According to revTPSS, Mo2WNb (space group P2/m) has an atomic volume of 16 Å^3/atom. According to PET-OMat-S (machine-learned potential), GaY2N3 (space group P-3m1) (10 GPa) has an isotropic shear modulus μ (Hill approximation) of 73.16 GPa, a Hill-averaged Young's modulus of 195.7 GPa, an elastic stiffness c11 of 332.4 GPa, an elastic stiffness c12 of 162.8 GPa, an elastic stiffness c13 of 117.7 GPa and an elastic stiffness c33 of 345.7 GPa. At the PBE0@PBE level, GaAl4P5 (space group Cm) (+2% biaxial strain in the (001) plane) shows a theoretical band gap of 2.7 eV. According to PET-OMAD-S (machine-learned potential), ScYAlN3 (space group P3m1) has an E_form of -1.4 eV atom⁻¹.